Calculated properties

## AlInP2 (100) [P-4m2] [zincblende (110)] on top of ZnSnP2 (110) [I-42d]
r²SCAN+rVV10 with HSE06 band edges results
VBM of AlInP2 relative to ZnSnP2: -0.303 eV
CBM of AlInP2 relative to ZnSnP2: 0.167 eV

## BaF2 (110) [Fm-3m] on top of ZnTe (110) [F-43m]
r²SCAN+rVV10 with HSE06 band edges results
VBM of BaF2 relative to ZnTe: -5.04 eV
CBM of BaF2 relative to ZnTe: 1.76 eV

## Ca3VN3 (001) [Cmcm] on top of CuGaSe2 (110) [I-42d]
r²SCAN+rVV10 with HSE06 band edges results
VBM of Ca3VN3 relative to CuGaSe2: -0.381 eV
CBM of Ca3VN3 relative to CuGaSe2: 0.162 eV

## AlSb (100) [F-43m] on top of SrTiO3 (100) [Pm-3m]
r²SCAN+rVV10 with HSE06 band edges results
VBM of AlSb relative to SrTiO3: 3.22 eV
CBM of AlSb relative to SrTiO3: 1.44 eV

## InSiTe3 (0001) [P-31m] on top of Y3TaO7 (110) [C2221]
r²SCAN+rVV10 with HSE06 band edges results
VBM of InSiTe3 relative to Y3TaO7: 1.92 eV
CBM of InSiTe3 relative to Y3TaO7: -2.28 eV

## P-421m BaSe3(100) on Pmn21 Ag3PS4(010)
r²SCAN+rVV10 with HSE06 band edges results
VBM of BaSe3 relative to Ag3PS4: -0.0279 eV
CBM of BaSe3 relative to Ag3PS4: -0.467 eV

## MgO (100) [Fm-3m] on top of XeF2 (101) [I4/mmm]
r²SCAN+rVV10 with HSE06 band edges results
VBM of MgO relative to XeF2: 2.24 eV
CBM of MgO relative to XeF2: 5.05 eV

## P4/mmm Ca3BN3(110) on P63mc CuI(10-10)
r²SCAN+rVV10 with HSE06 band edges results
VBM of Ca3BN3 relative to CuI: 1.20 eV
CBM of Ca3BN3 relative to CuI: -0.0997 eV

## GeO2 (100) [P42/mnm] on top of NaCl (100) [Fm-3m]
r²SCAN+rVV10 with HSE06 band edges results
VBM of GeO2 relative to NaCl: -1.97 eV
CBM of GeO2 relative to NaCl: -4.90 eV

## ZnSe (110) [F-43m] on top of BaTiO3 (11-20) [R3m]
r²SCAN+rVV10 with HSE06 band edges results
VBM of ZnSe relative to BaTiO3: 2.71 eV
CBM of ZnSe relative to BaTiO3: 1.38 eV

## Fd-3m Ca2Ta2O7(110) on Pm-3m BaSnO3(110)
r²SCAN+rVV10 with HSE06 band edges results
VBM of Ca2Ta2O7 relative to BaSnO3: 1.54 eV
CBM of Ca2Ta2O7 relative to BaSnO3: 2.67 eV

## Rb2S3 (100) [Cmc21] on top of MgS (100) [Fm-3m]
r²SCAN+rVV10 with HSE06 band edges results
VBM of Rb2S3 relative to MgS: 0.487 eV
CBM of Rb2S3 relative to MgS: -0.953 eV

## AlN (11-20) [P63mc] on top of HfO2 (010) [Pbca]
r²SCAN+rVV10 with HSE06 band edges results
VBM of AlN relative to HfO2: 0.943 eV
CBM of AlN relative to HfO2: 0.578 eV

## AlInP2 (100) [P-4m2] [zincblende (110)] on top of SrZrO3 (001) [Pnma]
r²SCAN+rVV10 with HSE06 band edges results
VBM of AlInP2 relative to SrZrO3: 3.21 eV
CBM of AlInP2 relative to SrZrO3: 0.0959 eV

## SrNiF6 (11-20) [R-3m] on top of WSe2 (0001) [P63/mmc]
r²SCAN+rVV10 with HSE06 band edges results
VBM of SrNiF6 relative to WSe2: -3.25 eV
CBM of SrNiF6 relative to WSe2: -0.835 eV

## Cs2ZrCl6 (100) [Fm-3m] on top of MgCN2 (11-20) [R-3m]
r²SCAN+rVV10 with HSE06 band edges results
VBM of Cs2ZrCl6 relative to MgCN2: -1.51 eV
CBM of Cs2ZrCl6 relative to MgCN2: -1.61 eV

## WSe2 (0001) [P63/mmc] on top of Ba2HfS4 (110) [I4/mmm]
r²SCAN+rVV10 with HSE06 band edges results
VBM of WSe2 relative to Ba2HfS4: 1.18 eV
CBM of WSe2 relative to Ba2HfS4: 0.973 eV

## TeO2 (101) [P41212] on top of RuSi (100) [P213]
r²SCAN+rVV10 with HSE06 band edges results
VBM of TeO2 relative to RuSi: -1.27 eV
CBM of TeO2 relative to RuSi: 2.16 eV

## SnTe (110) [Fm-3m] on top of CuGaSe2 (110) [I-42d]
r²SCAN+rVV10 with HSE06 band edges results
VBM of SnTe relative to CuGaSe2: 0.720 eV
CBM of SnTe relative to CuGaSe2: -0.390 eV

## ZnSe (111)A [F-43m] on top of Ca2Si (001) [Pnma]
r²SCAN+rVV10 with HSE06 band edges results
VBM of ZnSe relative to Ca2Si: -1.39 eV
CBM of ZnSe relative to Ca2Si: 0.279 eV

## La2SiO5 (010) [P21/c] on top of TbN (100) [Fm-3m]
r²SCAN+rVV10 with HSE06 band edges results
remark: 4f levels left out
VBM of La2SiO5 relative to TbN: -3.32 eV
CBM of La2SiO5 relative to TbN: 2.19 eV

## Cu2CdSnTe4 (103) [I-42m] on top of CrN (100) [Fm-3m]
r²SCAN+rVV10 with HSE06 band edges results
VBM of Cu2CdSnTe4 relative to CrN: 0.702 eV
CBM of Cu2CdSnTe4 relative to CrN: -0.404 eV

## Cmce LaOS(201) on Fd-3m Si(110)
r²SCAN+rVV10 with HSE06 band edges results
VBM of LaOS relative to Si: -0.365 eV
CBM of LaOS relative to Si: 1.03 eV

## Cmcm CaPtO3(010) on P-3m1 HfSe2(0001)
r²SCAN+rVV10 with HSE06 band edges results
VBM of CaPtO3 relative to HfSe2: -0.134 eV
CBM of CaPtO3 relative to HfSe2: 1.98 eV